Simulation summary

According to HSE06, polar orthorhombic (Pca21) HfO2 with Sb on 18.8% of the cation sites and compensating vacancies on 4.69% of the O sites (stress-free, one quasi-random Hf26Sb6O61 cell, single domain, axis 1 the long one and 3 along the polarization as counted from fluorite) (remark: not checked against measurements) has an elastic constant C11 of 241 GPa, an elastic constant C22 of 284 GPa, an elastic constant C33 of 306 GPa, an elastic constant C23 of 97 GPa, an elastic constant C13 of 61 GPa and an elastic constant C12 of 92 GPa. According to r2SCAN + transition-state theory, a single H substituting for one O in amorphous In–Ga oxide of composition In:Ga = 1:1 (site mean) (remark: a learned potential made the glass; not checked against measurements; in r2SCAN it would probably ionise first at some sites) has a log10 of the lowest-barrier hop's rate per second (charge +1, H moves among the metals, at 100 °C) of -7.5, a log10 of the lowest-barrier hop's rate per second (charge +1, H moves among the metals, at 250 °C) of -1.5 and a log10 of the lowest-barrier hop's rate per second (charge +1, H moves among the metals, at 400 °C) of 1.3. According to HSE06 on r2SCAN geometries, an O atom (bonded to 1 In and 2 Zn; 3.68 Å from the defect) at interstitial H (charge -1; as a hydroxyl; nearest metals Zn at 2.5 Å, In at 2.6 Å, In at 2.7 Å, Zn at 2.8 Å and In at 2.8 Å) in amorphous In-Zn oxide (In:Zn = 1:1) (remark: such values missed their lab check; a learned potential made the glass; it may ionize in a larger cell; metals trap two of the electrons, and in HSE06 such forms are almost never as stable as charge +1; includes a lasting rearrangement of the glass) has a quadrupole coupling C_Q of ¹⁷O of 4.30 MHz. At the r2SCAN level, an In atom (neighbours O at 2.07, 2.08, 2.14, 2.27 and 2.29 Å; nearest metal Ga at 3.00 Å; 5.42 Å from the defect) at an O vacancy (charge +1; the missing O was bonded to 2 In, 1 Ga and 1 Zn; nearest metals Ga at 1.8 Å, Zn at 1.9 Å, In at 2.7 Å, In at 2.8 Å and Zn at 3.3 Å) in amorphous indium gallium zinc oxide with an atomic ratio of In:Ga:Zn = 2:1:2 (remark: a learned potential made the glass; this form is never the stable one in HSE06) shows a net s spin on the atom (in its PAW sphere) of 0.001 electrons, a net p spin on the atom (in its PAW sphere) of 0.000 electrons and a net d spin on the atom (in its PAW sphere) of 0.000 electrons. At the scalar-relativistic PBE0 level, the I–Ir pair (neutral atoms, isolated) (lowest potential curve found, separated-atom asymptote set to zero) (remark: not checked against measurements) shows an interaction energy (0.9 Å apart) of 513.6 eV, an interaction energy (1 Å apart) of 325.2 eV and an interaction energy (1.1 Å apart) of 208.4 eV. According to HSE06, a single N-for-O substitution in an amorphous oxide with cation composition In:Ga:Zn = 2:1:1 (in place of O that was bonded to Ga at 1.86 and 1.88 Å, Zn at 2.10 Å and In at 2.14 Å, Fermi energy at the conduction band edge, with respect to ½N2 and ½O2) (remark: a learned potential made the glass; not checked against measurements, and a related check on crystals missed; one site in one model) has a formation energy (charge +1) of 5.51 eV and a formation energy (charge -1) of 3.60 eV. At the r2SCAN + Landauer transport level, Mg at the Σ3 (112)[1-10] CTB in BCC Mo (on Mo sites, solute coverage 1.37 atoms/nm²) (remark: this method missed its lab check on pure metals' clean boundaries; the solute hardly binds there; the solute's site lies off the boundary plane; may not be converged) shows a specific resistance added to the clean boundary's of 0.093 fΩ m², a specific resistance of 0.753 fΩ m², a mean electron reflection probability of 47.5 % and a Landauer conductance per area of 0.6304 ×10¹⁵ S/m². At the r2SCAN level, an ordered alloy with tin at a site fraction x = 1/8 on the aluminum sublattice of AlN (P63mc) (wurtzite phase, neutral Al7SnN8 cell with P3m1 symmetry, under uniaxial tensile stress in the [0001] direction) (remark: run without spin, though a magnetic state lies lower at the highest stress) shows a distance between the Al-N neighbours that the load stretches most (at 0% tensile strain) of 1.948 Å, a distance between the Al-N neighbours that the load stretches most (at 1% tensile strain) of 1.962 Å, a distance between the Al-N neighbours that the load stretches most (at 2.5% tensile strain) of 1.985 Å, a distance between the Al-N neighbours that the load stretches most (at 5% tensile strain) of 2.033 Å, a distance between the Al-N neighbours that the load stretches most (at 7.5% tensile strain) of 2.101 Å and a distance between the Al-N neighbours that the load stretches most (at 10% tensile strain) of 2.186 Å. At the HSE06 level, Mg on C's site in 3C-SiC (F-43m) (remark: this charge state isn't settled) shows a distance from the Mg atom to its nearest neighbour, C (charge 0) of 2.11 Å and a displacement of the Mg atom from the lattice site (charge 0) of 1.33 Å. According to RPBE//rev-vdW-DF2, adsorbed CH3CHCHC on Ru(10-11) (remark: the same calculation in rev-vdW-DF2 missed its lab check) has a formation energy (against CH4(g) and H2(g)) of 3.67 eV. At the r2SCAN level, an O atom (bonded to 1 In and 3 Zn; 3.10 Å from the defect) at an O vacancy (charge +2; the missing O was bonded to 4 In; nearest metals In at 1.8 Å, In at 2.2 Å, In at 2.2 Å, In at 2.8 Å and In at 3.6 Å) in amorphous indium gallium zinc oxide with an atomic ratio of In:Ga:Zn = 5:1:6 (remark: not checked against measurements; a learned potential made the glass; includes a lasting rearrangement of the glass; without the cell's charged background, about 0.2 eV higher per unit of positive charge; with the core hole its sign may differ) shows an initial-state O 1s binding-energy shift (relative to its element's mean in the defect-free film) of 0.32 eV and an initial-state O 1s binding-energy shift (relative to the same atom without the defect) of -0.10 eV. According to LDA, Si-doped tetragonal Hf0.5Zr0.5O2 (P42/nmc) with 6.25% of the cation sites substituted (coherent with the (111) plane of the polar phase at 0% biaxial strain, in its own most stable orientation, one SQS supercell (Hf15Zr15Si2O64)) (remark: the same calculation in r2SCAN+rVV10 missed its lab check; the tetragonal cell is distorted, and is tetragonal only on average) has a mean static permittivity (at fixed strain) of 32.4, a static permittivity normal to the film (at fixed strain, with its fourfold axis at about 55° to the film's normal) of 33.4, a lowest principal static permittivity (at fixed strain) of 19.3, a middle principal static permittivity (at fixed strain) of 37.1 and a highest principal static permittivity (at fixed strain) of 40.8. At the r2SCAN level, RuAl (Pm-3m) (fully relaxed (112)[11-1] shear deformation) (remark: run without spin, though a magnetic state lies lower at the highest stress) shows a distance between the Ru-Al neighbours that the load stretches most (at 0% shear strain) of 2.582 Å, a distance between the Ru-Al neighbours that the load stretches most (at 1.4% shear strain) of 2.591 Å, a distance between the Ru-Al neighbours that the load stretches most (at 3.5% shear strain) of 2.606 Å, a distance between the Ru-Al neighbours that the load stretches most (at 7% shear strain) of 2.638 Å, a distance between the Ru-Al neighbours that the load stretches most (at 10.5% shear strain) of 2.679 Å and a distance between the Ru-Al neighbours that the load stretches most (at 14% shear strain) of 2.728 Å. According to RPBE + harmonic transition-state theory on rescaled r2SCAN geometries and vibrations, an excess fluorine atom in a-TiSi (average over structural realizations, tunnelling omitted) (remark: not checked against measurements; a site's energy may be too low, if the glass itself settled; a most stable site has a host atom moved to another place, and a lower one may have been missed; a saddle's energy may be too low, if the glass itself settled; for H in metallic glasses such barriers are mostly above the measured ones; a learned potential made the glass; may be off by several orders of magnitude) has a log10 of the diffusivity in m²/s (25 °C) of -34.4, a log10 of the diffusivity in m²/s (100 °C) of -28.8 and a log10 of the diffusivity in m²/s (400 °C) of -18.8. At the DD-PBE0 on HSE06 geometries level, the Si–In complex (Si_i–In_Si) in diamond cubic Si (Fd-3m) (charge 0, spin 1/2, about Cs symmetry, nucleus: Si with 6 Si at 2.46 to 2.80 Å and 1 In at 2.52 Å, part of the defect and with the most spin) (remark: probably depends on the cell's size; the isotropic part lacks core polarization) shows an isotropic ²⁹Si hyperfine coupling a of -20.8 MHz and an axial ²⁹Si hyperfine coupling b (A∥ = a + 2b) of -15.9 MHz. At the transition-state theory on rev-vdW-DF2//r2SCAN+rVV10 level, the reaction Mo(MeCp)(CO)2(NO) → O* + C8H7MoNO2* (Mo(MeCp)(CO)2(NO) = dicarbonyl(methylcyclopentadienyl)(nitrosyl)molybdenum) at a full inhibitor layer of butanethiol (bound by BuSH → C4H9* + S* + ½ H2; 2.7 per nm²) on pristine W(110) (1.48 nm² supercell, gas pressure 10 Pa) (remark: not checked against measurements; from a constrained structure, not a true saddle; its electronic state is in doubt; the inhibitors move aside, over an unknown barrier; the top may be a constrained point on the way into the layer; with estimated vibrations) shows a log10 of the net rate per site in s⁻¹, ignoring competing reactions (150 °C) of -5.6, a log10 of the net rate per site in s⁻¹, ignoring competing reactions (250 °C) of -4.9 and a log10 of the net rate per site in s⁻¹, ignoring competing reactions (350 °C) of -4.4.